Simulation summary

Q: What does r2SCAN+rVV10 give for cubic Ba2FeBiO6(110) surface (Fm-3m) (5.8-Å-thick slab) (remark: not the ground state)?
A: The maximum spin magnetic moment on a single atom is 2.184 μB.